| compound | symmetry | case | functional | remark | result |
|---|---|---|---|---|---|
| gallium nitride | - | vacancy–sulfur complex (V_Ga–S_N), charge +1, spin 3/2, about C3v symmetry, nucleus: Ga with 3 N at 1.92 to 1.93 Å and 1 S at 2.29 Å, 3.32 Å from the atom with the most spin, mean of 3 alike | HSE06 | the ground state is unsure | ⁶⁹Ga quadrupole coupling constant 31.6 MHz; asymmetry parameter η 0.19; site spin magnetisation (Voronoi-cell integration) 0.007 electrons; p contribution to the site's PAW-sphere spin magnetisation 0.004 electrons; Nd↑ − Nd↓ in the atom's PAW sphere 0.001 electrons |
| beta-gallium oxide | C2/m, #12 | zinc–titanium complex (Zn_Ga–Ti_Ga), charge +1, spin 1/2, on the Ga site with 4 O at a mean 1.84 Å and the Ga site with 6 O at a mean 2.00 Å, about C1 symmetry, nucleus: Ga with 6 O at 1.93 to 2.07 Å, 2.04 Å from the atom with the most spin | r²SCAN on HSE06 geometries | the sign means little, as η is near 1 | ⁶⁹Ga quadrupole coupling constant 10.1 MHz |